DFT results

orthorhombic Sm(SeO3)Cl [Pnma, #62], substitutional N on the O site, Wyckoff position 8d at (0.14, 0.58, 0.07)
functional: HSE06
remark: 4f levels left out
transition level above valence band (+3/+2): 0.99 eV
transition level below conduction band (+3/+2): 5.06 eV
transition level above valence band (0/-1): 2.30 eV
transition level below conduction band (0/-1): 3.74 eV

C10Cl8 [P21/c], Cl vacancy, site 4e at 0.25 0.57 0.26
functional: r2SCAN+rVV10 with HSE06 band edges
transition level above valence band (0/-1): 2.23 eV
transition level below conduction band (0/-1): 0.69 eV

rhombohedral ZnTiF6 [R-3, #148], Zn-on-Ti antisite
functional: r2SCAN with HSE06 band edges
remark: further charges may be stable
transition level above valence band (-1/-2): 4.10 eV
transition level below conduction band (-1/-2): 2.45 eV

4H-SiC [P63mc], C on Si's site next to N on C's site
functional: HSE06
transition level above valence band (+1/0): 1.77 eV
transition level below conduction band (+1/0): 1.37 eV
transition level above valence band (0/-1): 2.85 eV
transition level below conduction band (0/-1): 0.29 eV

monoclinic CaHfSiO5 [C2/c, #15], vacancy on the O sublattice, Wyckoff position 4e at (0, 0.09, 0.25)
functional: HSE06
remark: further charges may be stable
transition level above valence band (-1/-2): 6.20 eV
transition level below conduction band (-1/-2): 0.51 eV

MgZnSe2 [P3m1], interstitial Se
functional: r2SCAN+rVV10 with HSE06 band edges
transition level above valence band (+2/+1): 0.23 eV
transition level below conduction band (+2/+1): 2.54 eV
transition level above valence band (+1/0): 0.56 eV
transition level below conduction band (+1/0): 2.22 eV
transition level above valence band (0/-2): 2.60 eV
transition level below conduction band (0/-2): 0.18 eV

theta-Al2O3 [C2/m], Si on Al's site next to Si on Al's site
functional: HSE06
transition level above valence band (+2/0): 5.27 eV
transition level below conduction band (+2/0): 1.29 eV
transition level above valence band (0/-2): 6.26 eV
transition level below conduction band (0/-2): 0.31 eV

trigonal YSc2N3 [P-3m1, #164], substitutional S on the N site, at (0, 0, 0.5) on the 1b Wyckoff position
functional: r2SCAN with HSE06 band edges
transition level above valence band (+1/0): 0.91 eV
transition level below conduction band (+1/0): 0.00 eV

tetragonal Ag2AlBS4 [I-4, #82], vacancy on the Ag sublattice, Wyckoff position 2c at (0, 0.5, 0.25)
functional: r2SCAN with HSE06 band edges
transition level above valence band (0/-1): 0.18 eV
transition level below conduction band (0/-1): 3.05 eV

MgGe2O5 [P-1], O vacancy, site 2i at 0.12 0.95 0.25
functional: r2SCAN with HSE06 band edges
remark: further charges may be stable
transition level above valence band (+2/0): 2.94 eV
transition level below conduction band (+2/0): 1.72 eV
transition level above valence band (0/-1): 4.55 eV
transition level below conduction band (0/-1): 0.11 eV

orthorhombic Sc2W3O12 [Pbcn, #60], H interstitial
functional: r2SCAN with HSE06 band edges
transition level above valence band (+1/-1): 4.37 eV
transition level below conduction band (+1/-1): 1.38 eV

triclinic C18H12Lu2O14 [P-1, #2], vacancy on the O sublattice, crystallographic site 2i, (x, y, z) = (0.36, 0.55, 0.33)
functional: DD-RSH-CAM
remark: further charges may be stable
transition level above valence band (+2/0): 2.78 eV
transition level below conduction band (+2/0): 3.11 eV

monoclinic SiS2 [P2_1/c, #14], vacancy on the S sublattice, Wyckoff position 4e at (0.25, 0.14, 0.49)
functional: r2SCAN+rVV10 with HSE06 band edges
transition level above valence band (+2/0): 0.78 eV
transition level below conduction band (+2/0): 3.30 eV
transition level above valence band (0/-1): 3.57 eV
transition level below conduction band (0/-1): 0.52 eV

brannerite-type MgV2O6, vacancy on the O sublattice, crystallographic site 4i, (x, y, z) = (0.35, 0, 0.89)
functional: r2SCAN with HSE06 band edges
remark: further charges may be stable
transition level above valence band (+2/+1): 2.44 eV
transition level below conduction band (+2/+1): 1.72 eV

tetragonal ordered Cd0.5Zn0.5Te [P-4m2, #115], substitutional Li on the Zn site
functional: HSE06
transition level above valence band (0/-1): 0.06 eV
transition level below conduction band (0/-1): 1.76 eV

PbFCl-type NdSF, vacancy on the F sublattice
functional: r2SCAN with HSE06 band edges
remark: 4f levels left out
transition level above valence band (+1/0): 2.13 eV
transition level below conduction band (+1/0): 0.02 eV